reaction Si3H8* → SiH3SiHSiH3* + H* on Si-terminated IrSi(011) (axes b < a < c) precovered with 2.5 CH2CHCH2 per nm², slab area 1.57 × 10⁻¹⁴ cm² per cell by rev-vdW-DF2 (remark: this method missed its lab check on clean surfaces' barriers; the layer rearranges into a higher form than its reference, and a lower one may exist; an adsorbate has partly split) → reverse barrier height, E$_{b}$,rev, from products at infinite separation on the surface 2.27 eV
Si$_{2}$H$_{6}$(a) → SiH$_{3}$SiH$_{2}$(a) + H(a) on the Ru(10$\bar{1}$5) surface with a preadsorbed oxygen density of 8.9 atoms/nm², slab area 1.35 × 10⁻¹⁴ cm² per cell by rev-vdW-DF2 (remark: this method missed its lab check on clean surfaces' barriers; the layer rearranges into a higher form than its reference, and a lower one may exist; an adsorbate has partly split; an adsorbed state may be short-lived; the search may have missed a lower arrangement of the layer; the barrier may be too low, as DFT didn't follow the whole path) → reverse barrier height, E$_{b}$,rev, from products at infinite separation on the surface 1.29 eV
surface reaction SiH$_{4}$(ad) → SiH$_{3}$(ad) + H(ad) on the Si termination of tetragonal WSi$_{2}$(112) in the presence of preadsorbed Si (7.2 atoms per nm²), slab area 1.24 × 10⁻¹⁴ cm² per cell by RPBE//rev-vdW-DF2 (remark: the surface itself rearranges; an adsorbed state may be short-lived) → reverse barrier height, E$_{b}$,rev, from products at infinite separation on the surface 1.66 eV
dissociation of adsorbed CH$_{3}$CHCH$_{2}$ into adsorbed CH$_{2}$CHCH$_{2}$ and H on Al(CH$_{3}$)-precovered Al/Rh-terminated RhAl(110) (5.9 Al(CH$_{3}$)/nm²), slab area 1.01 × 10⁻¹⁴ cm² per cell by r2SCAN+rVV10//rev-vdW-DF2 (remark: the same calculation in rev-vdW-DF2 missed its lab check on clean surfaces' barriers; the surface itself rearranges; an adsorbed state may be short-lived; the layer rearranges into a higher form than its reference, and a lower one may exist) → reverse barrier height, E$_{b}$,rev, from products at infinite separation on the surface 1.31 eV
Si$_{3}$H$_{8}$* dissociation to SiH$_{3}$SiH$_{2}$* and SiH$_{3}$* on the Si-terminated Mo$_{3}$Si(110) surface at a precoverage of 14.8 F nm⁻², slab area 1.35 × 10⁻¹⁴ cm² per cell by optB88-vdW//rev-vdW-DF2 (remark: the same calculation in rev-vdW-DF2 missed its lab check on clean surfaces' barriers; the surface itself rearranges; the layer rearranges into a higher form than its reference, and a lower one may exist; the layer rearranges into a lower form than its reference; the layer has a lower arrangement that the search missed; counts from the reactant's rearranged layer; the top may be too high, as its layer is in a higher form than the reactant's; may include a further rebuilding of the surface; the barrier may be too low, as DFT didn't follow the whole path; an earlier saddle may be higher) → reverse barrier height, E$_{b}$,rev, from products at infinite separation on the surface 3.10 eV
CH$_{3}$CH$_{2}$OH* → CH$_{3}$CH$_{2}$O* + H* step on an Rh(111) slab with 2.5 Me-amd per nm² already adsorbed, 1.57 nm² cell, Me-amd: N,N'-dimethylacetamidinate by RPBE//rev-vdW-DF2 → reverse barrier height, E$_{b}$,rev, from products at infinite separation on the surface 0.77 eV
reaction CH3* → CH2* + H* on Si-terminated NbSi2(10-12) precovered with 7.8 CH3 per nm², slab area 1.53 × 10⁻¹⁴ cm² per cell by r2SCAN+rVV10//rev-vdW-DF2 (remark: the same calculation in rev-vdW-DF2 missed its lab check on clean surfaces' barriers; the surface itself rearranges; an adsorbed state may be short-lived; the layer rearranges into a higher form than its reference, and a lower one may exist; may include a further rebuilding of the surface) → reverse barrier height, E$_{b}$,rev, from products at infinite separation on the surface 0.94 eV
elementary step SiH$_{2}$Cl$_{2}$* → SiHCl$_{2}$* + H* on the Co/Si-terminated CoSi(100) surface precovered by 2.6 acac nm⁻², 1.56 nm² cell, acac: acetylacetonate by rev-vdW-DF2 (remark: this method missed its lab check on clean surfaces' barriers) → reverse barrier height, E$_{b}$,rev, from products at infinite separation on the surface 0.93 eV
Si$_{3}$H$_{8}$* dissociation to SiH$_{3}$SiH$_{2}$* and SiH$_{3}$* on the Si-terminated CoSi$_{2}$(111) surface at a precoverage of 9.0 Cl nm⁻², slab area 1.12 × 10⁻¹⁴ cm² per cell by rev-vdW-DF2 (remark: this method missed its lab check on clean surfaces' barriers; the layer rearranges into a higher form than its reference, and a lower one may exist; an adsorbed state may be short-lived; the surface itself rearranges; may include a further rebuilding of the surface; only an estimate, as no saddle converged) → reverse barrier height, E$_{b}$,rev, from products at infinite separation on the surface 1.41 eV
reaction Si$_{2}$H$_{6}$* + F* -> SiH$_{3}$SiH$_{2}$* + HF* on silicon-terminated TaSi$_{2}$(10$\bar{1}$2) precovered with 15.7 F/nm², slab area 1.53 × 10⁻¹⁴ cm² per cell by optB88-vdW//rev-vdW-DF2 (remark: the same calculation in rev-vdW-DF2 missed its lab check on clean surfaces' barriers; the surface itself rearranges; the layer rearranges into a lower form than its reference; an adsorbed state may be short-lived; the layer has a lower arrangement that the search missed; the search may have missed a lower arrangement of the layer; may include a further rebuilding of the surface) → reverse barrier height, E$_{b}$,rev, from products at infinite separation on the surface 1.65 eV
the reaction HCHO* → CH2* + O* on Mo(110) precovered with 2.3 acac per nm², 1.75 nm² cell, acac: acetylacetonate by rev-vdW-DF2 (remark: this method missed its lab check on clean surfaces' barriers; the layer rearranges into a lower form than its reference; the layer has a lower arrangement that the search missed) → reverse barrier height, E$_{b}$,rev, from products at infinite separation on the surface 2.18 eV
splitting of surface-bound Si$_{3}$H$_{8}$ into surface-bound SiH$_{3}$SiH$_{2}$SiH$_{2}$ and H on the Ni/Si-terminated (111) face of NiSi already carrying 6.9 adsorbed chlorine atoms per square nanometer, slab area 1.16 × 10⁻¹⁴ cm² per cell by r2SCAN+rVV10//rev-vdW-DF2 (remark: the same calculation in rev-vdW-DF2 missed its lab check on clean surfaces' barriers; the layer rearranges into a higher form than its reference, and a lower one may exist) → reverse barrier height, E$_{b}$,rev, from products at infinite separation on the surface 0.50 eV